Formula & Symmetry & Case & Method & Net moment [μB/atom] \\
\hline
Pt2FeNi2Si2 & #12 & uud spin arrangement & DFT-PBEsol & 0.10 \\
Rh3NiGa2 & #164 & uniaxial strain ∥ [1-100]: -3% & BEEF-vdW & 0.22 \\